First-principles data

Compound  Symmetry  Case  Theory  Result
gallium aluminum arsenide GaAlAs₂  R3m, #160  on the lattice of GaAlP2  DFT (PBEsol)  average nearest-neighbor distance ⟨d_NN⟩ 2.369 angstrom; mean distance between the arsenic site and the 4 closest atoms 2.370 angstrom
vanadium tin antimonide V₆SnSb  Pm3̄, #200  -  PET-OMat-S (machine-learned potential)  isotropic aggregate V_P 5.378 km/s; transverse sound velocity v_t of the polycrystalline aggregate 2.517 km/s; elastic-constant Debye temperature T_D 340.9 K
Hg3PI3  Pm  -  r2SCAN meta-GGA  wavenumber of the lowest-lying optical phonon at the Brillouin zone centre (negative if imaginary) 19.77 cm^-1
ScNi₂In intermetallic  Fm3̄m, #225  -  TM  N(E) within ~0.2 eV of E_F 0.614 states/eV per atom; Fermi-surface average of v_F 4.884 10⁵ m/s
Cd2 Hg1 S2 Te1  Imm2, #44  +3% biaxial strain in the (010) plane  r2SCAN meta-GGA  wavenumber of the lowest-lying optical phonon at the Brillouin zone centre (negative if imaginary) 27.36 cm^-1
Sr₄Pt intermetallic  P2/m, #10  -  DFT (PBEsol)  volume per atom 43.6 A^3/atom
BaPb2O3  Immm  -  HSE06 hybrid DFT  calculated minimum direct energy gap 1.726 eV
indium aluminum selenide InAl₃Se₄  P6₃mc, #186  -  HSE06+D3(BJ)  calculated minimum direct energy gap 2.472 eV